Simulation summary

Compound	Space group	System	Theory	Remark	Result
gaseous MgCl(SH)	-	name: chloro(sulfanyl)magnesium	ωB97M-V without VV10//ωB97X-D3(BJ)	not checked against measurements	α_iso (static, electronic) 9.00 Å³
wurtzite-type AlN doped with hafnium on 8.33% of the cation sites and carbon on 8.33% of the anion sites	-	0 GPa, Al44Hf4C4N44 quasirandom supercell, single configuration, one polar domain	r2SCAN	the same calculation in r2SCAN+rVV10 missed its lab check	piezoelectric strain coefficient d33 8.2 pm/V; piezoelectric strain coefficient d31 -3.0 pm/V; piezoelectric strain coefficient d15 -1.8 pm/V; d33,f with in-plane substrate clamping, along c 6.32 pm/V
gas-phase reaction WCl5 + SiH4 → WHCl4 + SiH3Cl	-	-	ωB97M(2)//PBE0-D3(BJ)	not checked against measurements; spin-orbit coupling is treated only roughly	ΔH‡ (298 K), one step, relative to separated reactants 59.3 kJ mol⁻¹
aqueous reaction H2O + Si(OH)2(NHSiH3)(OP(O)(OH)2) → SiH3(NH2) + Si(OH)3(OP(O)(OH)2)	-	un-ionized molecules at 1 M in pure water, without explicit solvation	DLPNO-CCSD(T)/CBS//B3LYP-D4 plus ωB97M-V/SMD solvation	checked against only a few measurements	Gibbs free energy of reaction at 25 °C -34.0 kJ mol⁻¹
amorphous InGaZnO4 cooled from the melt at 3 K/ps	-	Zn atom (bonded to 4 O; to 5 O without the defect; 3.96 Å from the defect) at an O vacancy holding one H (charge +1; as H on metal; the missing O was bonded to 1 In and 2 Ga; nearest metals Ga at 1.5 Å, Ga at 2.0 Å, In at 2.5 Å, In at 3.2 Å and Ga at 3.6 Å)	r2SCAN	not checked against measurements; a learned potential made the glass; includes a lasting rearrangement of the glass; without the cell's charged background, about 0.2 eV higher per unit of positive charge; with the core hole its sign may differ	Zn 1s binding energy shift without final-state effects, relative to the Zn average in the defect-free film -0.04 eV; initial-state Zn 1s core-level binding energy shift relative to the same atom in the defect-free structure -0.03 eV
H atom transfer from adsorbed CH2CHCCH to the Al-terminated Al3Ta(110) surface, leaving CH2CHCC*	-	-	r2SCAN+rVV10//rev-vdW-DF2	the same calculation in rev-vdW-DF2 missed its lab check	forward activation barrier from the adsorbed reactant 1.26 eV; TS energy vs. gas-phase reactant -0.95 eV
gas-phase reaction TaI5 + HF → TaFI4 + HI	-	-	CCSD(T)//PBE0-D3(BJ)	not checked against measurements; the barrier from the reactants' complex may be much higher	ΔH‡ (298 K), one step, relative to separated reactants 13.7 kJ mol⁻¹
W	Im-3m, no. 229	Ni on W's site at the 1/2⟨111⟩ screw dislocation, b = 1/2⟨111⟩, ξ ∥ ⟨111⟩, defect repeated periodically every 8.2 Å along the line	PBEsol	-	bulk value of the shortest Ni bond length 2.71 Å; Lowdin charge of Ni, bulk 0.48 e
the aqueous conversion of [Ni(C4H13N3)(H2O)3]²⁺ (octahedral, triplet, ligand bound by 3 amine N) to [Ni(C4H13N3)(H2O)]²⁺ (square planar, singlet, ligand bound by 3 amine N)	-	balanced by liquid water; ligand, in any protonation state: diethylenetriamine	ωB97M-V/SMD//B3LYP-D4 with no outer waters	not checked against measurements	Gibbs energy change under standard-state conditions at 25 °C 54.3 kJ mol⁻¹
Ta	Im-3m, no. 229	S_i defect	r2SCAN + defect scattering theory	-	Δρ0/c in the dilute limit 7.82 μΩ cm per at.%
amorphous indium-zinc oxide (1:1 In:Zn)	-	O atom (bonded to 2 In and 1 Zn; to 2 In and 2 Zn without the defect; 3.33 Å from the defect) at an O vacancy (charge +2; the missing O was bonded to 1 In and 3 Zn; nearest metals Zn at 2.3 Å, Zn at 2.3 Å, Zn at 2.5 Å, In at 2.5 Å and Zn at 3.0 Å)	HSE06 on r2SCAN geometries	such values missed their lab check; a learned potential made the glass	¹⁷O quadrupolar coupling constant C_Q 3.45 MHz
gas-phase ion-pair dissociation e⁻ + MnOBr → MnO⁺ + Br⁻ + e⁻	-	-	B2GP-PLYP-D3(BJ)//ωB97X-D3(BJ)	not checked against measurements	0 K thermochemical limit for the reaction 8.49 eV
hydroxylated anatase TiO2(001), with 4.7 terminal OH per nm²	-	surface Ti atom (bonded to 4 O, and to 2 F of the adsorbate; 1.6 Å below the adsorbate-free surface's top heavy atom; one of 2 alike) beside reacted MoF6 (split into F5MoO (with O from the slab, on Ti) and F (on Ti)), coverage 0.78 per nm²	PBEsol ΔSCF on r2SCAN+rVV10 geometries	its lab check passed, but had no case like this; the real surface's full reconstruction is left out; other products may be lower; less sure for a transition metal in a compound	Ti 2p3/2 core-level shift with respect to the substrate line 0.22 eV
star-C4 adsorbed on Si-terminated NiSi2(111)	-	star-C4: three bare carbon atoms around a fourth	rev-vdW-DF2	the surface itself rearranges	shortest C–Si bond length between adsorbate and surface 1.83 Å; shortest C–Ni bond length between adsorbate and surface 2.01 Å; d_max(C-C) within the adsorbate 1.46 Å
B19 MgCd	-	r2SCAN-relaxed structure, b < a < c	PBEsol + Boltzmann transport with a constant relaxation time	the same calculation in r2SCAN missed its lab check on Hall coefficients for a constant mean free path	295 K ordinary Hall coeff. (low field, B along a, − for electrons, + for holes) 0.829 ×10⁻¹⁰ m³/C; weak-field ordinary Hall coefficient at 295 K with the magnetic field along the b axis 0.390 ×10⁻¹⁰ m³/C; 295 K low-field ordinary Hall coefficient (B along c, electrons negative, holes positive) 1.54 ×10⁻¹⁰ m³/C; ordinary ⟨RH⟩ (295 K, B → 0, orientation average) 0.921 ×10⁻¹⁰ m³/C
cyclo[CH2CH2CH2CH2CH] adsorbed on Mo/Si-terminated tetragonal MoSi2(110)	-	-	rev-vdW-DF2	-	shortest C–Si bond length between adsorbate and surface 1.95 Å; d_max(C-C) within the adsorbate 1.55 Å
Ta(HCl)(NH)Cl2 adsorbed on N-terminated ε-TaN(10-11)	-	-	optB88-vdW//rev-vdW-DF2	the same calculation in rev-vdW-DF2 missed its lab check; some starts fell apart, so it may be short-lived	formation energy relative to Ta(s), HCl(g), NH3(g) and H2(g) -6.27 eV
amorphous In-Ga-Zn-O (In:Ga:Zn = 2:3:1)	-	In atom (neighbours O at 2.11, 2.14, 2.31, 2.41 and 2.57 Å; nearest metal Zn at 3.01 Å; 1.86 Å from the defect) with the most spin in its sphere at an O vacancy (charge +1; the missing O was bonded to 2 In, 1 Ga and 1 Zn; nearest metals In at 1.9 Å, Zn at 2.2 Å, In at 2.4 Å, Ga at 2.6 Å and Ga at 3.7 Å)	r2SCAN	not checked against measurements; a learned potential made the glass; it may ionize in a larger cell; this method's Ga and In couplings were 30 to 70% too small in two measured radicals; the isotropic part lacks core polarization; this form is never the stable one in HSE06	¹¹⁵In isotropic hyperfine coupling constant 5878 MHz; smallest-magnitude principal value of the ¹¹⁵In hyperfine tensor 5805 MHz; intermediate-magnitude principal value of the ¹¹⁵In hyperfine tensor 5807 MHz; principal hyperfine parameter Aii of ¹¹⁵In (largest in magnitude) 6022 MHz
clean Cu(111)	-	O atom (bonded to C, and to Cu of the surface) of intact adsorbed tBuCOOH, 1.14 nm⁻² coverage	RPBE ΔSCF on r2SCAN+rVV10 geometries	not checked against measurements	core-level O 1s binding-energy shift (relative to O bonded to C in gaseous tBuCOOH, after adding the adsorbate-free surface's work function) -1.12 eV
gaseous Mo(C2H4)	-	name: (ethylene)molybdenum	ωB97M-V//ωB97X-D3(BJ)	a ground state's spin is unsure; spin-contaminated	Mo(5s) character of the attached electron's orbital at the anion's equilibrium geometry 77 %; fraction of the excess-electron orbital not spanned by the occupied free-atom shells at the anion equilibrium geometry 18 %; root-mean-square (RMS) radius of the orbital occupied by the extra electron in the geometry-optimized anion 3.0 Å
isolated neutral Rb–Hf atom pair	-	unrestricted formalism, lowest electronic state obtained	scalar-relativistic r2SCAN	-	net number of unpaired electrons at 0.8 Å 1; net number of unpaired electrons at 0.9 Å 1; net number of unpaired electrons at 1 Å 1; net number of unpaired electrons at 1.1 Å 1; net number of unpaired electrons at 1.2 Å 1; net number of unpaired electrons at 1.3 Å 3
wurtzite CdS	P63mc	Y on Cd's site	r2SCAN+rVV10 with HSE06 band edges + a hydrogenic model with r2SCAN's band mass	this method missed its lab check	donor level (0/1+) above Ev 2.20 eV; donor level (0/1+) below Ec 0.03 eV
aqueous conversion of [Ni(C6H4O2)(H2O)4] (octahedral, triplet, ligand bound by 2 phenolic O) to [Ni(C6H4O2)(H2O)3] (square pyramidal, triplet, ligand bound by 2 phenolic O)	-	balanced by liquid water; ligand, in any protonation state: catecholate	LC-ωPBE-D3(BJ)/SMD//B3LYP-D4 with no outer waters	not checked against measurements; a structure keeps a stray imaginary mode	Gibbs energy change under standard-state conditions at 25 °C 8.3 kJ mol⁻¹
gaseous BMeI⁺	-	singlet, cation of: iodo(methyl)boron	ωB97X-D3(BJ)	-	Hirshfeld partial charge on boron 0.36 e; charge on the methyl ligand from Hirshfeld population analysis 0.22 e; Hirshfeld partial charge on iodine 0.42 e
reaction Ru(acac)3* + O* → Ru(CH3C(O)CHC(CH2)O)(acac)2* + OH* on Ru(0001) precovered with 5.0 O per nm²	-	1.59 nm² cell, acac: acetylacetonate	optB88-vdW//rev-vdW-DF2	the same calculation in rev-vdW-DF2 missed its lab check on clean surfaces' barriers; the clean surface's cell may differ in width	ΔETS relative to the clean surface (gas-phase reference for both) 0.99 eV
isolated neutral Ni–Ru atom pair	-	lowest-energy electronic state found	scalar-relativistic r2SCAN	-	HOMO energy at 0.3 Å -4.47 eV; HOMO energy at 0.35 Å -4.19 eV; HOMO energy at 0.4 Å -4.79 eV; HOMO energy at 0.45 Å -4.79 eV; HOMO energy at 0.5 Å -4.16 eV; HOMO energy at 0.6 Å -4.59 eV
sinoite (Si2N2O)	-	B_Si-Vac_O complex, charge 0, spin 1/2, about C1 symmetry, nucleus: O with 2 Si at 1.62 Å, 3.71 Å from the atom with the most spin	r2SCAN on HSE06 geometries	-	CQ(¹⁷O) -5.08 MHz; ∫(ρ↑ − ρ↓) dV over the atom's Voronoi cell 0.003 electrons
reaction Ni(CH3CH(CH2)CH3)Cl* + H* → NiCl* + CH3CH(CH3)CH3* on Al/Ni-terminated NiAl(110)	-	-	rev-vdW-DF2	-	length of the breaking Ni-C bond in the transition state 2.04 Å; transition-state C–H distance for the bond being formed 1.60 Å; magnitude of the imaginary frequency at the transition state in the rigid-slab approximation 467 cm^-1; transition-state net Bader charge of the adsorbate -0.77 e; ZPE(TS) − ZPE(reactant state) 0.03 eV
amorphous-phase As2Se3	-	reaction As-Se + H2O → As-OH + H-Se of one molecule with one As-Se bond, single typical site: bond length 2.5 Å, As under attack with 3 Se neighbors, departing Se with 2 As neighbors and a bond angle of 88°	rev-vdW-DF2 on r2SCAN+rVV10 geometries	not checked against measurements; a learned potential made the glass	energy of the molecular precursor state relative to the gas-phase molecule plus the empty glass 0.07 eV
baddeleyite (ZrO2)	-	Mg_Zr-Vac_O complex, lowest-energy configuration for each charge state	r2SCAN	not checked against measurements	algebraically smallest eigenvalue of Pij, the elastic dipole tensor, in the 0 charge state (positive if the crystal expands) -7.7 eV; intermediate eigenvalue of the elastic dipole tensor in charge state 0 (positive for lattice expansion) -1.4 eV; maximum eigenvalue of the elastic dipole tensor Pij for q = 0 (positive = expansive) 0.9 eV
gaseous TiOCl⁻	-	anion of: chlorooxotitanium	ωB97M-V//ωB97X-D3(BJ)	-	ground state multiplicity M 3
InGaZnO4 (R3m) doped with zirconium to 7.7×10²⁰ atoms/cm³ (6.25% of the zinc sites)	-	non-SOC calculation, crystal with distinct Ga and Zn layers, ordered array of charge-neutral dopants, undoped lattice constants from r2SCAN	LAK on r2SCAN geometries	not checked against measurements	center of gravity of the zirconium d level in the conduction band referenced to the valence band maximum 4.82 eV; Zr d-band minimum in the conduction band (relative to EV) 4.65 eV; high-energy edge of the zirconium d level in the conduction band, measured from the top of the valence band 5.04 eV; fractional occupation of the Zr d level in the conduction band 0.0 %; Zr character of the Zr d level in the conduction band 58 %